First-principles data

gaseous Cu(acac)(py)⁻, doublet, anion of: (acetylacetonato)(pyridine)copper by ωB97X-D3(BJ) → zero-point energy 5.421 eV
gaseous Ru(CO)4(py)⁻, doublet, in loosely held pieces, anion of: tetracarbonyl(pyridine)ruthenium by ωB97X-D3(BJ) → zero-point energy 3.315 eV
gaseous W(CO)4(PMe3), name: tetracarbonyl(trimethylphosphine)tungsten by ωB97X-D3(BJ) → zero-point energy 4.055 eV
gaseous BMe2(NC4H8), name: dimethyl(pyrrolidino)borane by ωB97X-D3(BJ) → zero-point energy 5.424 eV
gaseous TiEt4⁺, doublet, rearranged, cation of: tetraethyltitanium by ωB97X-D3(BJ) → zero-point energy 6.951 eV
gaseous SbMe2(tBu)⁺, doublet, cation of: (tert-butyl)dimethylantimony by ωB97X-D3(BJ) → zero-point energy 5.306 eV
gaseous GaCl2(hmds)⁻, doublet, anion of: (bis(trimethylsilyl)amido)dichlorogallium by ωB97X-D3(BJ) → zero-point energy 6.322 eV
gaseous Mg(EtCp)(NH2)⁺, doublet, cation of: amido(ethylcyclopentadienyl)magnesium by ωB97X-D3(BJ) → zero-point energy 4.483 eV